[HSE06 with independent particles] SrSmFeO4 (Aem2), wavelength: 193: α_HSE06(193 nm) = 44.29 per μm, HSE06 high-frequency dielectric constant in the independent-particle approximation = 4.12, Abbe number from the HSE06 band structure = 25.5
[DFT-r2SCAN] BaPb2 (R-3m): magnetic moment per atom = 0.00 μB per atom
[DFT-r2SCAN] Sc₉W₁₁Ge₄Si₁₂ (Pm): magnetic moment per atom = 0.00 μB per atom
[DFT-r2SCAN] Mg3Rh4Al (R-3m): volume per atom = 14.3 Å3/atom
[DFT-HSE06] Ta₂O₅ (C2/c): E_f = -2.95 eV per atom [experiment: Ta2O5 (β): formation enthalpy = -489 kcal/mol (powder, 298.15 K, combustion bomb calorimetry)]
[Boltzmann equation in PET-MAD, on a structure that the potential relaxed and DFT didn't] HfTiNi2InBi (I-4), temperature: 300: average κ_L at 300 K (MLIP, BTE) = 7.92 W/mK, largest eigenvalue of the κ_l tensor at 300 K (MLIP + BTE) = 8.63 W/mK, lowest directional lattice thermal conductivity at 300 K from the Boltzmann transport equation with a machine-learning interatomic potential = 6.50 W/mK, κ_L anisotropy (max/min) at 300 K from the phonon BTE with an ML potential = 1.33, directionally averaged lattice thermal conductivity κ_L of the isotopically pure crystal at 300 K from the phonon BTE with an ML potential = 7.98 W/mK, average fractional linewidth Γ/ω at T = 300 K from the phonon BTE with an ML potential = 0.70 %
[r2SCAN+U] Cu₃CoRh₂O₆ (P3̄m1): K_0 = 182 GPa
[r2SCAN+rVV10] ordered Rb₀.₅Na₀.₅AlBiSb₃ (Pmn2₁): volume per atom = 32.9 Å3/atom